First-principles data

We ran HSE06 on hexagonal CsBrClF [P63mc, No. 186] and found that its ΔH_mix relative to CsBrF2 (P63/mmc) and CsBrCl2 (P63/mmc) is 4.651 meV per atom.